crystal & symmetry & system & functional & remark & result \\
\hline
titanium vanadium oxide TiVO$_2$ & P6$_3$/mmc, no. 194 & - & hybrid DFT (HSE06) & - & calculated band gap 1.55 eV \\
Nb2FeCo & P2 & - & DFT (r2SCAN) & - & volume 14.8 Å³ per atom \\
IrSbTe & P213 & - & DFT (r2SCAN) & - & net magnetic moment 0.00 μB per atom \\
MnAu6Zn & I4mm & - & DFT (r2SCAN) & - & largest atomic moment 4.36 μB; magnetisation 0.00 T; size of the spin polarisation at Fermi level 0.00 %; lead of parallel spins over the best other order -23 meV per magnetic atom \\
strontium bismuth niobium oxide SrBiNbO$_5$ & P2$_1$/c, no. 14 & - & DFT (r2SCAN) & - & net magnetic moment 0.00 μB per atom \\
Mg3MoN4 & Pmn21 & (010) surface & DFT (r2SCAN) & - & surface energy 1.22 J/m² \\
V8WGe & I41/a & (231) surface & DFT (r2SCAN) & - & work function 3.96 eV \\
Cu1 F1 Fe1 H2 O3 & P$\bar{1}$, no. 2 & - & r2SCAN+U+rVV10 & - & bulk modulus 104 GPa \\
Al2BiSb & P-4m2 & - & r2SCAN+rVV10 & - & formation energy -0.10 eV per atom \\
lithium bismuth osmium oxide LiBi$_2$OsO$_6$ & R3, no. 146 & start: r²SCAN & G₀W₀@r2SCAN & - & band gap by G0W0 from r2SCAN 1.78 eV; least direct gap within one spin by G0W0 from r2SCAN 1.97 eV; splitting of the conduction edge between the spins by G0W0 from r2SCAN 0.00 eV; splitting of the valence edge between the spins by G0W0 from r2SCAN 0.00 eV \\
yttrium aluminum tin oxide YAlSnO$_5$ & Pbam, no. 55 & - & r2SCAN+rVV10 & - & net magnetic moment 0.00 μB per atom \\
FeNi2Ge3 & Pnma & (101) surface & DFT (PBEsol) & - & work function 4.80 eV \\
copper tungsten oxide Cu$_3$WO$_5$ & P2$_1$/m, no. 11 & - & r2SCAN+U & - & volume 14.9 Å³ per atom \\
silver titanium sulfide Ag$_5$TiS$_4$ & P2$_1$/c, no. 14 & - & r2SCAN+rVV10 & - & density 6.18 g/cm³; energy above competing phases 31 meV/atom; cohesive energy 3.79 eV/atom; states at Fermi level 0.26 per eV per atom \\
C6 Cl1 La2 N6 O6 Rb1 (0001) & P6$_3$/m, no. 176 & - & r2SCAN+rVV10 & - & surface energy 0.33 J/m² \\
Cu1 F7 O1 Sn1 & P4mm, no. 99 & - & r2SCAN+rVV10 & - & net magnetic moment 0.29 μB per atom \\
copper iron bromide CuFeBr$_4$ & P$\bar{4}$2c, no. 112 & - & r2SCAN+U+rVV10 & - & calculated band gap 1.06 eV \\
Zn3BN3 & P213 & - & DFT (r2SCAN) & - & formation energy -0.35 eV per atom \\
Ge1 S5 V2 & P$\bar{1}$, no. 2 & - & r2SCAN+rVV10 & - & net magnetic moment 0.00 μB per atom \\
lithium calcium manganese phosphide LiCa$_2$Mn$_2$P$_3$ & Cmcm, no. 63 & - & DFT (r2SCAN) & - & largest atomic moment 3.74 μB; magnetisation 0.00 T; lead of parallel spins over the best other order -375.4 meV per magnetic atom \\
hafnium zirconium carbide HfZr$_4$C$_4$ & C2, no. 5 & treated as non-magnetic & DFT (r2SCAN) & - & calculated band gap 0.00 eV \\
titanium tantalum vanadium nitride Ti$_2$TaVN$_6$ & P4mm, no. 99 & - & DFT (PBEsol) & - & density 4.85 g/cm³ \\
Y-Fe-Al compound YFeAl & Imma, no. 74 & - & DFT (r2SCAN) & - & volume 18.7 Å³ per atom \\
Li2GeS3 & Cmc21 & - & G0W0 with the Bethe-Salpeter equation (from r2SCAN) & - & energy of the lowest direct exciton by G0W0 and the Bethe-Salpeter equation 3.80 eV; calculated binding energy of the exciton that the optical gap counts 0.77 eV \\
YTiO3 & Cc & - & r2SCAN+U & - & shear modulus 58 GPa; Young's modulus 154 GPa \\
CrRu3 & P63/mmc & no spin & DFT (r2SCAN) & - & volume 13.0 Å³ per atom \\
cobalt palladium sulfide Co$_4$Pd$_{12}$S$_7$ & I$\bar{4}$3m, no. 217 & (110)-oriented surface & DFT (r2SCAN) & - & surface energy 0.60 J/m² \\
As1 B1 Mn6 Nb6 Si4 & P$\bar{6}$2m, no. 189 & - & DFT (r2SCAN) & - & density 7.12 g/cm³; energy above competing phases 17 meV/atom; cohesive energy 5.33 eV/atom; states at Fermi level 0.53 per eV per atom \\
tin arsenide Sn$_3$As$_4$ & P$\bar{3}$m1, no. 164 & - & r2SCAN+rVV10 & - & formation energy 0.00 eV per atom \\
lanthanum titanium gold oxide La$_2$TiAu$_4$O$_2$ & P$\bar{1}$, no. 2 & - & DFT (r2SCAN) & the magnetic order is undecided & net magnetic moment 0.06 μB per atom \\
Al4 Ca3 O18 Sr3 Te2 (01$\bar{1}$1) & P321, no. 150 & - & DFT (r2SCAN) & may be polar & surface energy 1.41 J/m² \\
iron vanadium oxide Fe$_4$V$_3$O$_{12}$ & R$\bar{3}$, no. 148 & - & r2SCAN+U & - & volume 10.4 Å³ per atom \\